{"formula": "Cu2Sb-type MnAlGe", "sg": "P4/nmm", "case": "(100) surface, 5.8 Å film", "xc": "GGA-PBEsol", "mean nearest-neighbour (NN) spacing [Å]": 2.483, "distance between the top and bottom atomic planes of the slab [Å]": 4.143, "shortest interatomic contact [Å]": 2.439}
{"formula": "Pd3Cu7", "sg": "C2/m", "case": "(100) surface, 12.9 Å film", "xc": "r²SCAN", "mean nearest-neighbour (NN) spacing [Å]": 2.539, "distance between the top and bottom atomic planes of the slab [Å]": 11.57, "shortest interatomic contact [Å]": 2.484}